Simulation summary

formula; symmetry; system; method; remark; result
Ba6Se3TeS2; C2/m; -; r²SCAN; -; "minimum first-shell coordination distance d_min of Se 3.299 Å; maximum first-shell bond length around selenium 3.344 Å"
Au2Al2SSe3; C2; -; r²SCAN; -; "minimum first-shell coordination distance d_min of Se 2.351 Å; maximum first-shell bond length around selenium 2.449 Å"
Mo3SSe4Te; Cm; -; r2SCAN+D3(BJ); -; "minimum first-shell coordination distance d_min of Se 2.513 Å; maximum first-shell bond length around selenium 2.540 Å"
N2SeS2O2; C2/c; -; r2SCAN+D3(BJ); -; "minimum first-shell coordination distance d_min of Se 1.814 Å; maximum first-shell bond length around selenium 1.814 Å"
TeSe3O12; P2; -; r²SCAN; -; "minimum first-shell coordination distance d_min of Se 1.767 Å; maximum first-shell bond length around selenium 1.876 Å"
Rb2SeCl4IBr; I4mm; +1.5% shear strain between [100] and [001]; r²SCAN; -; "minimum first-shell coordination distance d_min of Se 2.422 Å; maximum first-shell bond length around selenium 2.760 Å"
pyrite palladium diselenide; -; (001) biaxial strain, ε = +2.25%; PBEsol; doubtful: the k-mesh, or the interpolation on it, may be too coarse; minimum first-shell coordination distance d_min of Se 2.449 Å
Co3KCs2Se6; C2/m; -; HSE06; -; "minimum first-shell coordination distance d_min of Se 2.430 Å; maximum first-shell bond length around selenium 2.485 Å"
RuPSe; P2_1/c; -; r²SCAN; -; "minimum first-shell coordination distance d_min of Se 2.395 Å; maximum first-shell bond length around selenium 2.446 Å"
Mg2Al2Te4Se; P-3m1; +1% uniaxial strain along [1-100]; HSE06+D3; -; "minimum first-shell coordination distance d_min of Se 2.825 Å; maximum first-shell bond length around selenium 2.855 Å"
Se2S; C2; -; HSE06+D3; -; "minimum first-shell coordination distance d_min of Se 2.201 Å; maximum first-shell bond length around selenium 2.347 Å"
SiSe2F5; C2/m; -; r2SCAN+D3(BJ); -; "minimum first-shell coordination distance d_min of Se 2.347 Å; maximum first-shell bond length around selenium 2.691 Å"